Computed values

intermetallic FeNi2Ag (R-3m) by DFT (LDA) (remark: doubtful: it includes the strain energy of another functional's geometry) -> formation enthalpy 0.2 eV atom⁻¹
intermetallic Pt2CuAl (I4/mmm) by r²SCAN+rVV10 -> formation enthalpy -0.7 eV atom⁻¹
Sb3AlN3P (P3m1) by vdW-DF-cx (remark: doubtful: it includes the strain energy of another functional's geometry) -> formation enthalpy 0.3 eV atom⁻¹
intermetallic MnNbPt2 (P4/mmm) by r²SCAN+rVV10 -> formation enthalpy -0.6 eV atom⁻¹
zinc indium selenide (P-42m) by DFT (LDA) (remark: doubtful: it includes the strain energy of another functional's geometry) -> formation enthalpy -0.5 eV atom⁻¹
RbTaOBr4 (C2) by DFT-PBEsol (remark: doubtful: it includes the strain energy of another functional's geometry) -> formation enthalpy -1.7 eV atom⁻¹
ordered Mg2Si0.5Ge0.5O4 (P3m1) by DFT (LDA) (remark: doubtful: it includes the strain energy of another functional's geometry) -> formation enthalpy -2.9 eV atom⁻¹
potassium diiodoaurate (P6_3/mmc) by MS2 (remark: doubtful: it includes the strain energy of another functional's geometry) -> formation enthalpy -0.8 eV atom⁻¹
SrLi4P2 (R-3m) by DFT (LDA) -> formation enthalpy -0.9 eV atom⁻¹
ordered Cs0.5Rb0.5Li2As0.5P0.5 (Pmm2) by DFT-PBEsol -> formation enthalpy -0.6 eV atom⁻¹
intermetallic SrZn2AgGa (I4mm) by DFT-PBEsol -> formation enthalpy -0.3 eV atom⁻¹
Fr6H2BrCl3 (Cm) by hybrid DFT (HSE06) -> formation enthalpy -1.3 eV atom⁻¹